Mn₄Co₃Ni [P4/mmm] by HISS → density of states within about 0.2 eV of the Fermi level 0.330 states/eV per atom, spin polarisation near the Fermi level -23.48 %, largest spin moment on one atom 4.278 μB
Si₂ZrTiO₈ [Cmm2] by r²SCAN → theoretical smallest direct gap 2.270 eV
PtBiS [P2₁3] by r²SCAN → density of states within about 0.4 eV of the Fermi level 0.424 states/eV per atom, shear modulus (Hill average) 36.35 GPa, Young's modulus (Hill average) 97.76 GPa, elastic constant C11 163.2 GPa, elastic constant C12 75.93 GPa, elastic constant C44 32.17 GPa
SrThBr₆ [R3̄], -1% biaxial strain in the (0001) plane by HSE06+BSE (remark: doubtful) → binding energy of the lowest direct exciton 1.592 eV, energy of the lowest bright exciton 4.018 eV, refractive index at 589 nm with excitons 1.981